DFT results

Calculations on Sr2ScPt4Zn3 (P-4m2) with DFT-PBEsol yield a DOS near E<sub>F</sub> (about ±0.4 eV) of 0.434 states/eV per atom.
With rVV10, we obtain for Bi<sub>2</sub>Sb<sub>2</sub>Se<sub>3</sub>Te<sub>3</sub> (P2/m, No. 10) an isotropic shear modulus μ (Hill approximation) of 19.77 GPa, a VRH Young's modulus of 50.01 GPa and a Poisson's ratio from the Hill-averaged bulk and shear moduli of 0.265.
With DFT-PBEsol, we obtain for NiRuMo<sub>2</sub>(100) (I4/mmm, No. 139) (slab thickness = 3.8 Å) a surface formation energy of 3.00 J/m2.
With MACE-MPA-0 (machine-learned potential), we obtain for a neutral Si-on-Ge antisite (Si<sub>Ge</sub>) (site 3 of 6) in SnSi<sub>7</sub>Ge<sub>8</sub> (Pmm2, No. 25) (32-atom simulation cell, with respect to the elemental phases) a formation energy of -0.04 eV.
With DFT-PBEsol, we obtain for Sn<sub>6</sub>GaBa<sub>2</sub>(110) (Fm-3m, No. 225) (slab thickness = 7.2 Å) (remark: doubtful) a DOS near E<sub>F</sub> (about ±0.2 eV) of 0.506 states/eV per atom.
With DFT-HSE06, we obtain for NaHClBr(010) (Cm, No. 8) (slab thickness = 4.4 Å) a computed E<sub>g</sub>^dir of 5.889 eV.
Calculations on a neutral Pt-on-Cu antisite (Pt<sub>Cu</sub>) in Cu<sub>2</sub>Pt<sub>2</sub>Y (I4/mmm, No. 139) (calculated in a cell of 25 atoms) with DFT-r2SCAN yield an average outward displacement of the defect's nearest neighbors of 0.051 Å and a largest displacement magnitude among host-lattice atoms of 0.115 Å.
Calculations on Ta4Nb4Co (I4/mmm) with PET-OMat-S (machine-learned potential) yield an elastic constant C<sub>44</sub> of 33.41 GPa, a highest Γ-point phonon frequency of the simulation cell of 213.6 1/cm, a mixing energy relative to Ta<sub>8</sub>Co and Nb<sub>8</sub>Co in the I4/mmm structure of 21.55 meV/atom, a Poisson's ratio from the Hill-averaged bulk and shear moduli of 0.405, a longitudinal sound velocity v<sub>l</sub> (polycrystalline) of 4.381 km/s and a v<sub>t</sub> (polycrystal) of 1.754 km/s.
Calculations on a neutral Ag vacancy (V<sub>Ag</sub>) in Ag<sub>4</sub>Y<sub>3</sub>Mg (P4/mmm, No. 123) (32-atom simulation cell, with respect to the elemental phases) with DFT-PBEsol yield a formation energy of 1.21 eV.
Calculations on the (001) surface of CaCo4In6 (I-42m) (14.3 Å film) with DFT-PBEsol yield a surface formation energy of 1.42 J/m2.
With MACE-MPA-0 (machine-learned potential), we obtain for AuRuTa(100) (I4mm, No. 107) (slab thickness = 13.2 Å) a surface formation energy of 2.20 J/m2.
Calculations on a Ge-for-Ga substitution (Ge<sub>Ga</sub>) (site 6 of 7) in Ga<sub>7</sub>P<sub>6</sub>As (R3m, No. 160) (1 in every 21 substituted) with DFT-r2SCAN yield an a-axis lattice constant of 3.884 Å, a lattice constant c of 66.58 Å, an average bond length at the dopant site (4 nearest neighbors) of 2.445 Å and a ΔV<sub>atom</sub>/V<sub>atom</sub> of 0.559 %.
With DFT-HSE06, we obtain for a neutral Nb vacancy in Nb4Pt5Ge5 (P1) (28-atom cell, from the pure elements) (remark: doubtful: it includes the strain energy of another functional's geometry) a formation energy of 4.11 eV.
Calculations on SnNiSb(0001) (R-3m, No. 166) (slab thickness = 14.1 Å) with DFT-HSE06 yield a DOS near E<sub>F</sub> (about ±0.2 eV) of 0.456 states/eV per atom.
Calculations on rutile tungsten(IV) oxide (P4<sub>2</sub>/mnm, No. 136) with r2SCAN+rVV10 yield a computed band gap of 0.00 eV.
Calculations on a neutral Ca vacancy (V<sub>Ca</sub>) in Al<sub>3</sub>Pt<sub>4</sub>MgCa<sub>2</sub> (P-4m2, No. 115) (calculated in a cell of 40 atoms) with DFT-r2SCAN yield a DOS near E<sub>F</sub> (about ±0.4 eV) of 0.364 states/eV per atom.
With DFT-PBEsol, we obtain for Hg<sub>2</sub>STe(110) (I-42d, No. 122) (slab thickness = 4.4 Å) an ionization potential (IP) of 5.24 eV.
Calculations on CuY<sub>2</sub>Mg<sub>3</sub> (R-3m, No. 166) with LDA+SOC yield a DOS near E<sub>F</sub> (about ±0.4 eV) of 1.001 states/eV per atom.
With DFT-HSE06, we obtain for Al<sub>5</sub>NiCoTi<sub>4</sub> (Pm, No. 6) a V/N of 15.2 A^3/atom.
Calculations on Ni<sub>3</sub>Si<sub>4</sub>(11-20) (R-3m, No. 166) (slab thickness = 3.6 Å) with DFT-PBEsol yield an electron work function of 4.84 eV.
With r2SCAN+D3(BJ), we obtain for a Li-for-Cu substitution (Li<sub>Cu</sub>) in 3R delafossite CuYO<sub>2</sub> (1 in every 13 substituted) an energy of substitution of -2.11 eV.
Calculations on a neutral Cu vacancy in CaCuSb (P63/mmc) (24-atom cell) with DFT-r2SCAN yield an average outward displacement of the defect's nearest neighbors of -0.047 Å and a largest displacement magnitude among host-lattice atoms of 0.055 Å.
Calculations on BiMgRb (P4/nmm, No. 129) with DFT-HSE06 yield a computed largest energy gap near the Fermi level of 0.878 eV and a computed electronic gap between occupied and empty levels of 0.878 eV.
With r2SCAN+D3(BJ), we obtain for a sheet of 6H-PbI2 (P3m1) (3 layers) an ionization potential (IP) of 6.52 eV.